When monoclinic Ni3Fe2Co3 in #6 is calculated with PBEsol (remark: doubtful: the run may have ended in a false, metastable or unconverged electronic or spin state), the density of states within about 0.4 eV of the Fermi level is 1.457 states/eV per atom, the spin polarisation near the Fermi level is -16.16 % and the largest spin moment on one atom is 1.944 μB.
We ran r2SCAN on orthorhombic Ti13Fe3 in #38 (remark: doubtful: the cells may differ in a second way, such as a distortion that only some of them made, so their differences needn't come from the stated change) and found that its density of states within about 0.4 eV of the Fermi level is 1.063 states/eV per atom.
We ran BLYP on orthorhombic Cu3SbSe4 in #25 and found that its density of states within about 0.4 eV of the Fermi level is 0.554 states/eV per atom.
We ran PBEsol on cubic TaNbWMo in #216 and found that its density of states within about 0.4 eV of the Fermi level is 0.710 states/eV per atom.
When rhombohedral MnPd2Al4 in #166 (spins antiparallel between neighbouring (0001) planes) is calculated with PBEsol, the density of states within about 0.4 eV of the Fermi level is 0.538 states/eV per atom, the largest spin moment on one atom is 2.125 μB and the energy relative to the ferromagnetic start is 0.94 meV per Mn atom.
When VPd2Cu in Fmmm is calculated with optB86b-vdW, the density of states within about 0.4 eV of the Fermi level is 0.823 states/eV per atom and the largest spin moment on one atom is 1.257 μB.
We ran AM05+SOC on tetragonal Pd9Ni2Au in #123 and found that its density of states within about 0.4 eV of the Fermi level is 1.504 states/eV per atom, its largest spin moment on one atom is 0.814 μB and its largest orbital moment on one atom, in size is 0.111 μB.
When PbSn2HgTe4 in Imma (Imma order with 62% unlike pairs) is calculated with PBEsol, the density of states within about 0.4 eV of the Fermi level is 0.352 states/eV per atom and the energy relative to the P2/m order is 2.057 meV/atom.
When orthorhombic NiCo3Si8 in #65 (-0.8% biaxial strain parallel to (001)) is calculated with LDA, the density of states within about 0.4 eV of the Fermi level is 0.274 states/eV per atom, the energy relative to the unstrained cell is 1.775 meV/atom and the mean in-plane stress, positive in tension is -2.792 GPa.
When orthorhombic Hf3Cr2In3 in #71 (moments aligned ferromagnetically) is calculated with vdW-DF-cx, the density of states within about 0.4 eV of the Fermi level is 0.871 states/eV per atom, the spin polarisation near the Fermi level is -18.48 % and the largest spin moment on one atom is 1.970 μB.
We ran r2SCAN on orthorhombic CoMo11 in #71 and found that its density of states within about 0.4 eV of the Fermi level is 0.678 states/eV per atom, its spin polarisation near the Fermi level is 6.63 % and its largest spin moment on one atom is 1.877 μB.
When tetragonal Fe6PtNi in #139 is calculated with PBEsol+SOC, the density of states within about 0.4 eV of the Fermi level is 1.329 states/eV per atom, the largest spin moment on one atom is 2.461 μB and the largest orbital moment on one atom, in size is 0.073 μB.
When Ru2Co3Ni in Pm (at 4.5 GPa) is calculated with PBEsol, the density of states within about 0.4 eV of the Fermi level is 1.277 states/eV per atom, the spin polarisation near the Fermi level is -10.25 % and the largest spin moment on one atom is 1.584 μB.
When Sc5SiSe4S in C2/m (-3% biaxial strain in the (001) plane, other dimensions held) is calculated with LDA, the density of states within about 0.4 eV of the Fermi level is 0.233 states/eV per atom.
We ran PBEsol on rhombohedral La2AsBi in #166 and found that its density of states within about 0.4 eV of the Fermi level is 0.240 states/eV per atom.
We ran r2SCAN on rhombohedral Ta6Pt7 in #166 and found that its density of states within about 0.4 eV of the Fermi level is 0.747 states/eV per atom, its shear modulus (Hill average) is 79.20 GPa, its Young's modulus (Hill average) is 215.9 GPa, its elastic constant C11 is 467.8 GPa, its elastic constant C12 is 192.0 GPa and its elastic constant C13 is 146.1 GPa.
We ran HSE06 on trigonal Ta2TiSiC4 in #156 (P3m1 ordered phase, 10% dissimilar pairs) (remark: doubtful: the average over energy may be far from the value at the Fermi level itself, and can even change the other way) and found that its density of states within about 0.4 eV of the Fermi level is 0.247 states/eV per atom.
We ran AM05 on rhombohedral Ba4TiRu3O12 in #166 (at 7.5 GPa) and found that its density of states within about 0.4 eV of the Fermi level is 0.481 states/eV per atom, its spin polarisation near the Fermi level is -9.49 % and its largest spin moment on one atom is 0.618 μB.
When tetragonal MoMn3Pd12 in #123 is calculated with r2SCAN, the density of states within about 0.4 eV of the Fermi level is 0.707 states/eV per atom, the spin polarisation near the Fermi level is -0.96 % and the largest spin moment on one atom is 4.188 μB.
When trigonal NbWCo10 in #149 is calculated with optPBE-vdW, the density of states within about 0.4 eV of the Fermi level is 1.356 states/eV per atom, the spin polarisation near the Fermi level is -34.42 % and the largest spin moment on one atom is 1.116 μB.
When monoclinic Ba3HfZr2P6 in #12 is calculated with BEEF-vdW, the density of states within about 0.4 eV of the Fermi level is 0.198 states/eV per atom.
When triclinic Co2PdSe4 in #1 (atomic ordering with Cm symmetry) is calculated with r2SCAN, the density of states within about 0.4 eV of the Fermi level is 0.494 states/eV per atom and the energy relative to the C2/m order is 53.76 meV/atom.
We ran WC on tetragonal Pd4Mg3Al in #123 (P4/mmm ordered phase, 33% dissimilar pairs) and found that its density of states within about 0.4 eV of the Fermi level is 0.368 states/eV per atom.
We ran LDA on orthorhombic Ga3Al3N5P in #25 (-1.5% uniaxial deformation along [010], cell otherwise fixed) and found that its density of states within about 0.4 eV of the Fermi level is 0.043 states/eV per atom.
When Ir5Ru7 in P3m1 is calculated with LDA, the density of states within about 0.4 eV of the Fermi level is 0.859 states/eV per atom.
We ran PBEsol on monoclinic Ta2CrWN2 in #11 and found that its density of states within about 0.4 eV of the Fermi level is 0.316 states/eV per atom.
We ran WC on orthorhombic Ti2Rh2Co2ZnAl in #74 and found that its density of states within about 0.4 eV of the Fermi level is 0.581 states/eV per atom.
We ran r2SCAN on triclinic C12H12Cl4AuN2 in #2 (at 1.5 GPa) and found that its density of states within about 0.4 eV of the Fermi level is 0.108 states/eV per atom.
We ran PBEsol on CsRbCd2SbAs in P1 and found that its density of states within about 0.4 eV of the Fermi level is 0.092 states/eV per atom and its energy relative to the Imm2 order is 0.174 meV/atom.
We ran r2SCAN-L on HfMoSn2S8 in C2/m (-0.8% biaxial strain in the (001) plane) and found that its density of states within about 0.4 eV of the Fermi level is 0.452 states/eV per atom.
When orthorhombic Nb3Mo13 in #38 (at 20 GPa) is calculated with r2SCAN, the density of states within about 0.4 eV of the Fermi level is 0.503 states/eV per atom.
When trigonal TaSiC2 in #156 (+1.6% biaxial strain parallel to (0001)) is calculated with PBEsol, the density of states within about 0.4 eV of the Fermi level is 0.322 states/eV per atom, the energy relative to the unstrained cell is 7.560 meV/atom and the mean in-plane stress, positive in tension is 6.157 GPa.